{"formula": "chalcostibite CuSbS2", "sg": "Pnma, No. 62", "case": "Pt substitutional on Cu (Pt_Cu), 1 in 8", "xc": "PET-OMat-S (machine-learned potential)", "substitutional energy [eV]": 0.86}
{"formula": "Al2 Co3 Pt2 Ti3", "sg": "C2/m, No. 12", "xc": "r²SCAN", "average DOS within approximately ±0.4 eV of the Fermi level [states/eV per atom]": 0.583, "degree of spin polarisation around EF [%]": 29.68, "largest local magnetic moment (spin contribution) [μ_B]": 1.600}
{"formula": "fluorite CaF2", "case": "Zn substitutional on Ca (Zn_Ca), 1 in 8", "xc": "DD-r2SCANH", "calculated maximum gap around the Fermi energy [eV]": 12.13, "calculated highest occupied to lowest unoccupied eigenvalue gap [eV]": 12.13, "lab value": "undoped CaF2 (Fm-3m): band gap = 11.8 eV"}
{"formula": "CaGe2O5", "sg": "Pbam", "case": "Te substituting for Ge (6-fold site), 1 in 8", "xc": "GGA-PBEsol", "substitutional energy [eV]": 3.89}
{"formula": "Cs4TlCl5", "sg": "I4", "case": "(110) surface, 7.6 Å film", "xc": "HSE", "surface energy γ [J m⁻²]": 0.15}
{"formula": "Ga7 Te10", "sg": "R32, No. 155", "case": "Ge substitutional on Te (Ge_Te) (site 1 of 5), 1 in 20", "xc": "GW (G0W0@PBE)", "calculated maximum gap around the Fermi energy [eV]": 0.914}
{"formula": "P1 Sb2 Y3(100) slab", "sg": "I4/mmm, No. 139", "case": "8.4 Å film", "xc": "r2SCAN+rVV10+SOC", "WF [eV]": 3.82}
{"formula": "BaMgCu", "sg": "P4/nmm", "case": "(100) surface, 4.3 Å film", "xc": "PET-MAD-S 1.6 (machine-learned potential)", "surface energy γ [J m⁻²]": 0.57}
{"formula": "B2 Co1 Mo2(100) slab", "sg": "Immm, No. 71", "case": "9.4 Å film", "xc": "LDA", "average DOS within approximately ±0.2 eV of the Fermi level [states/eV per atom]": 0.591}
{"formula": "Nb1 Pd3 Zr4(110) slab", "sg": "P4/mmm, No. 123", "case": "7.2 Å film", "xc": "r²SCAN", "WF [eV]": 3.98}
{"formula": "LiBi", "sg": "P4/mmm", "case": "(110) surface, 16.5 Å film", "xc": "optB86b-vdW", "WF [eV]": 3.95}
{"formula": "Ce1 Cs1 Cu1 S3", "sg": "Cmcm, No. 63", "case": "Pr substitutional on Ce (Pr_Ce), 1 in 6", "xc": "GGA-PBEsol", "substitutional energy [eV]": 0.20}
{"formula": "C4 Si3 Ti1", "sg": "Cm, No. 8", "xc": "GGA-PBEsol", "formation energy from the elements [eV/atom]": -0.14}
{"formula": "Al2PSb", "sg": "Pmn21", "xc": "GGA-PBEsol", "orientationally averaged effective hole mass (harmonic average) [m₀]": 0.263, "shear modulus (VRH average) [GPa]": 33.81, "Hill Young's modulus EH [GPa]": 86.73, "Poisson's ratio (Voigt–Reuss–Hill average)": 0.283, "empirically estimated Vickers hardness [GPa]": 5.105, "polycrystalline longitudinal sound velocity [km s⁻¹]": 5.639}
{"formula": "In2 Po5", "sg": "C2/m, No. 12", "xc": "r2SCAN+D3(BJ)", "me* [m₀]": 0.09}
{"formula": "Ba1 Bi1 Sb1 Zn1", "sg": "C2/m, No. 12", "case": "neutral C in an interstitial position (C_i), 32-atom cell, from the pure elements", "xc": "HSE", "remark": "doubtful: it includes the strain energy of another functional's geometry", "defect formation energy [eV]": 4.73}